Task: estimate the HSE06 with r2SCAN's spin-orbit shift result for In2Se3-tet on HfNBr.
Answer: computed bandgap of HfNBr 2.97 eV and computed bandgap of In$_2$Se$_3$-tet 1.50 eV

Q: What does HSE06 with r2SCAN's spin-orbit shift give for 1L-LaOI/1L-WTeS?
A: The computed bandgap of WTeS is 1.65 eV and the computed bandgap of LaOI is 4.50 eV.